crystal; symmetry; method; volume per atom [A^3/atom]
cubic NbCoGe; F4̄3m, No. 216; DFT (r2SCAN); 15
orthorhombic Rb₂Ag₂CdHgSe₄; C222, No. 21; hybrid DFT (HSE06); 28
L12 Ni₃Ge; -; DFT (PBEsol); 11
Ge4Sn; C2/m; PET-MAD-S 1.6 (machine-learned potential); 25
WGe2; Pnma; DFT (PBEsol); 16
monoclinic Ag₅Te₂Se; C2/c, No. 15; DFT (PBEsol); 25
tetragonal MgMn₂Rh₃; P4/mmm, No. 123; DFT (r2SCAN); 14
orthorhombic NbMo₄; Fmmm, No. 69; DFT (PBEsol); 16
orthorhombic Ti₃Co₂RuSi₃; Amm2, No. 38; SevenNet-0 (machine-learned potential); 13
BaPtNiAl5; Imm2; SevenNet-0 (machine-learned potential); 20
β-Sn3N4; P63/m; MACE-MPA-0 (machine-learned potential); 17
triclinic Zn₄InGaMg₂; P1̄, No. 2; PET-OMAD-S (machine-learned potential); 17
tetragonal MgIrGe; P4/nmm, No. 129; DFT (PBEsol); 17
tetragonal SrMgZn; P4/nmm, No. 129; MACE-MPA-0 (machine-learned potential); 28
rhombohedral Co₃Cu₅; R3̄m, No. 166; MEAM (force field); 12
monoclinic PbSnSTe; Cm, No. 8; r2SCAN+rVV10; 29
orthorhombic CuSnO₃ (copper metastannate); Pmma, No. 51; r2SCAN+D3(BJ); 12
orthorhombic Sc₃RhNi₂Si₃; Amm2, No. 38; PET-OMat-S (machine-learned potential); 15
triclinic CuAgBrCl₃; P1, No. 1; rev-vdW-DF2; 24
tetragonal Ti₂Co₂Cu; P4/mbm, No. 127; r2SCAN+rVV10; 13
monoclinic SnSi₇GeC; Cm, No. 8; DFT (r2SCAN); 19
monoclinic InSbS₃; C2/m, No. 12; HSE06+D3; 25
tetragonal Sc₂Rh₄Ag₂B; I4/mmm, No. 139; hybrid DFT (HSE06); 15
Cd2Zn2Hg2S3Se3; Cm; DFT (PBEsol); 25
Sr4MgZnSbAs3; Cm; MACE-MPA-0+D3(BJ) (machine-learned potential); 28
Cs2Rb2Cd4Sb3As; I4mm; DFT (r2SCAN); 35
SnTe2; P42/nmc; r2SCAN+D3(BJ); 37
Sr4RuO6; R-3c; DFT (r2SCAN); 15
TiAlCu3; R3m; DFT (PBEsol); 13
trigonal Hg₄Mg₈TeS₇Se₄; P3m1, No. 156; DFT (PBEsol); 25
CdHg6SeS6; Imm2; DFT (r2SCAN); 26
tetragonal TaRh₂Ga; P4/mmm, No. 123; PET-MAD-S 1.6 (machine-learned potential); 15